Relaxed structures from a DFT study of the reaction GaCl3(g) + H* → GaCl2* + HCl(g) (exchange with a surface group; the two bonds swap partners) at a surface Ge atom on H-covered Ge(110)

They can include metastable forms and reference structures, such as a clean host or a free molecule. Learned potentials proposed many of the starting structures, and made any amorphous part.

A slab (Cl3GaGe60H24), relaxed in r2SCAN+rVV10 with the first 24 atoms held:
88
Lattice="12.0007 0 0 0 11.3144 0 0 0 25" pbc="T T F"
H 0 0.889 6
H 4 0.889 6
H 8.001 0.889 6
H 2 3.354 6
H 6 3.354 6
H 10.001 3.354 6
H 0 6.546 6
H 4 6.546 6
H 8.001 6.546 6
H 2 9.011 6
H 6 9.011 6
H 10.001 9.011 6
Ge 0 0 7.257
Ge 4 0 7.257
Ge 8.001 0 7.257
Ge 2 4.243 7.257
Ge 6 4.243 7.257
Ge 10.001 4.243 7.257
Ge 0 5.657 7.257
Ge 4 5.657 7.257
Ge 8.001 5.657 7.257
Ge 2 9.9 7.257
Ge 6 9.9 7.257
Ge 10.001 9.9 7.257
Ge -0.001 1.415 9.236
Ge 4 1.413 9.24
Ge 8.001 1.415 9.236
Ge 2.001 2.826 9.235
Ge 6 2.826 9.235
Ge 10 2.827 9.235
Ge 0 7.072 9.237
Ge 4 7.076 9.233
Ge 8 7.072 9.237
Ge 1.999 8.486 9.235
Ge 6.001 8.486 9.235
Ge 10.001 8.485 9.238
Ge 4 0.005 11.239
Ge 8.001 0.004 11.229
Ge 12 0.004 11.229
Ge 1.999 4.237 11.23
Ge 6.001 4.237 11.23
Ge 10 4.24 11.226
Ge -0.001 5.655 11.227
Ge 4 5.651 11.219
Ge 8.001 5.655 11.226
Ge 1.999 9.903 11.224
Ge 6 9.903 11.224
Ge 10 9.899 11.231
Ge 8.003 1.417 13.224
Ge 11.998 1.417 13.224
Ge 2.005 2.826 13.226
Ge 5.995 2.826 13.226
Ge 10 2.834 13.222
Ge 4 7.104 13.192
Ge 8.003 7.064 13.22
Ge 11.998 7.064 13.22
Ge 1.983 8.494 13.217
Ge 6.017 8.495 13.217
Ge 10 8.485 13.225
Ge 4 1.397 13.255
Ge 4 5.579 15.099
Ge 1.965 4.247 15.219
Ge 6.034 4.246 15.218
Ge 10 4.257 15.199
Ge 8.013 5.657 15.21
Ge 11.987 5.657 15.21
Ge 1.984 9.901 15.201
Ge 6.017 9.901 15.201
Ge 10.001 9.917 15.197
Ge 4 11.263 15.23
Ge 8.002 11.301 15.193
Ge 11.999 11.301 15.193
H 0.001 0.884 16.444
H 7.999 0.883 16.444
H 10.001 3.358 16.449
H 4.001 6.598 16.381
H 1.931 8.974 16.424
H 6.07 8.975 16.424
H 10.001 9.022 16.449
H 4 0.847 16.479
H 2.021 3.337 16.453
H 5.98 3.337 16.452
H 8.016 6.56 16.452
H 11.983 6.56 16.451
Ga 3.999 6.693 18.202
Cl 4.003 8.806 18.521
Cl 2.17 5.682 18.648
Cl 5.823 5.673 18.65

A slab (Cl3GaGe60H24), relaxed in r2SCAN+rVV10 with the first 24 atoms held:
88
Lattice="12.0007 0 0 0 11.3144 0 0 0 25" pbc="T T F"
H 0 0.889 6
H 4 0.889 6
H 8.001 0.889 6
H 2 3.354 6
H 6 3.354 6
H 10.001 3.354 6
H 0 6.546 6
H 4 6.546 6
H 8.001 6.546 6
H 2 9.011 6
H 6 9.011 6
H 10.001 9.011 6
Ge 0 0 7.257
Ge 4 0 7.257
Ge 8.001 0 7.257
Ge 2 4.243 7.257
Ge 6 4.243 7.257
Ge 10.001 4.243 7.257
Ge 0 5.657 7.257
Ge 4 5.657 7.257
Ge 8.001 5.657 7.257
Ge 2 9.9 7.257
Ge 6 9.9 7.257
Ge 10.001 9.9 7.257
Ge -0.001 1.415 9.236
Ge 4 1.414 9.24
Ge 8.001 1.415 9.236
Ge 2.001 2.825 9.235
Ge 6 2.825 9.235
Ge 10.001 2.826 9.235
Ge 0 7.072 9.237
Ge 4 7.077 9.233
Ge 8 7.072 9.237
Ge 1.999 8.486 9.235
Ge 6.002 8.486 9.235
Ge 10.001 8.486 9.238
Ge -0.001 0.004 11.23
Ge 4 0.005 11.239
Ge 8.001 0.004 11.23
Ge 2 4.237 11.23
Ge 6.001 4.237 11.23
Ge 10.001 4.239 11.226
Ge 0 5.654 11.226
Ge 4.001 5.65 11.218
Ge 8.002 5.654 11.227
Ge 1.999 9.904 11.223
Ge 6.001 9.904 11.224
Ge 10 9.899 11.232
Ge 8.003 1.417 13.225
Ge 11.998 1.416 13.226
Ge 2.005 2.825 13.227
Ge 5.995 2.825 13.226
Ge 10.001 2.832 13.222
Ge 4 7.105 13.19
Ge 8.003 7.064 13.22
Ge 11.997 7.064 13.219
Ge 1.983 8.494 13.217
Ge 6.017 8.495 13.217
Ge 10 8.485 13.227
Ge 4 1.395 13.256
Ge 4 5.578 15.096
Ge 1.965 4.247 15.218
Ge 6.035 4.246 15.219
Ge 10.001 4.255 15.2
Ge 8.014 5.657 15.209
Ge 11.987 5.657 15.209
Ge 1.983 9.901 15.2
Ge 6.018 9.901 15.202
Ge 10 9.915 15.199
Ge 4.001 11.262 15.233
Ge 8.003 11.301 15.194
Ge 11.997 11.3 15.195
H 8 0.882 16.446
H 12 0.88 16.447
H 10.001 3.357 16.449
H 4 6.601 16.377
H 11.982 6.562 16.449
H 1.93 8.974 16.423
H 6.074 8.972 16.424
H 4 0.846 16.482
H 2.021 3.339 16.454
H 5.98 3.336 16.453
H 8.019 6.56 16.451
H 9.996 9.02 16.451
Ga 3.999 6.699 18.195
Cl 4.014 8.813 18.511
Cl 2.163 5.7 18.64
Cl 5.816 5.671 18.649

A slab (Cl2GaGe60H23), relaxed in r2SCAN+rVV10 with the first 24 atoms held:
86
Lattice="12.0007 0 0 0 11.3144 0 0 0 25" pbc="T T F"
H 0 0.889 6
H 4 0.889 6
H 8.001 0.889 6
H 2 3.354 6
H 6 3.354 6
H 10.001 3.354 6
H 0 6.546 6
H 4 6.546 6
H 8.001 6.546 6
H 2 9.011 6
H 6 9.011 6
H 10.001 9.011 6
Ge 0 0 7.257
Ge 4 0 7.257
Ge 8.001 0 7.257
Ge 2 4.243 7.257
Ge 6 4.243 7.257
Ge 10.001 4.243 7.257
Ge 0 5.657 7.257
Ge 4 5.657 7.257
Ge 8.001 5.657 7.257
Ge 2 9.9 7.257
Ge 6 9.9 7.257
Ge 10.001 9.9 7.257
Ge 0.001 1.417 9.236
Ge 4.001 1.416 9.236
Ge 8.001 1.416 9.237
Ge 2.002 2.829 9.237
Ge 6.001 2.828 9.236
Ge 10.001 2.828 9.236
Ge 0.001 7.072 9.235
Ge 4.001 7.071 9.241
Ge 8.002 7.073 9.235
Ge 2.001 8.483 9.235
Ge 6.001 8.484 9.236
Ge 10.002 8.484 9.235
Ge 4.003 0.002 11.227
Ge 1.999 4.243 11.23
Ge 6.006 4.243 11.229
Ge 10.003 4.241 11.227
Ge 0.001 5.659 11.227
Ge 4.003 5.655 11.24
Ge 8.004 5.66 11.226
Ge 2.003 9.9 11.225
Ge 6.002 9.899 11.226
Ge 10.003 9.897 11.227
Ge 0.001 11.313 11.225
Ge 8.004 11.312 11.226
Ge -0.001 1.408 13.221
Ge 4.005 1.419 13.218
Ge 8.008 1.406 13.222
Ge 1.999 2.823 13.217
Ge 6.011 2.823 13.217
Ge 10.004 2.825 13.219
Ge 0 7.068 13.222
Ge 4.003 7.099 13.225
Ge 8.008 7.069 13.221
Ge 1.992 8.494 13.224
Ge 6.015 8.493 13.225
Ge 10.005 8.487 13.222
Ge 1.989 4.255 15.189
Ge 6.023 4.256 15.188
Ge 10.005 4.251 15.19
Ge 4.006 5.629 15.181
Ge 8.016 5.649 15.198
Ge 11.995 5.647 15.198
Ge 2.004 9.927 15.191
Ge 6.003 9.924 15.195
Ge 10.005 9.909 15.201
Ge 4.004 11.307 15.188
Ge 8.009 11.298 15.201
Ge 11.998 11.301 15.2
H -0.001 0.888 16.448
H 4.005 0.888 16.442
H 8.008 0.886 16.449
H 2.014 3.371 16.449
H 5.998 3.37 16.447
H 10.005 3.357 16.443
H 8.026 6.547 16.443
H 11.99 6.544 16.445
H 2.018 9.024 16.438
H 5.987 9.02 16.443
H 10.005 9.009 16.45
Ga 4.008 6.643 17.368
Cl 2.24 6.947 18.547
Cl 5.785 6.881 18.55
